Calculated properties

compound	system	functional	remark	activation energy from the adsorbed reactant [eV]	transition-state energy relative to the gas-phase reactant [eV]	ΔETS relative to the clean surface (gas-phase reference for both) [eV]
reaction NiCp(NO)* → Ni(cyclo[CCHCHCHCH])(NO)* + H* on Al/Ni-terminated NiAl(110) precovered with 6.4 CH3 per nm²	0.94 nm² cell	r²SCAN+rVV10//rev-vdW-DF2	the same calculation in rev-vdW-DF2 missed its lab check on clean surfaces' barriers; the layer rearranges into a higher form than its reference, and a lower one may exist	2.14	0.21	1.19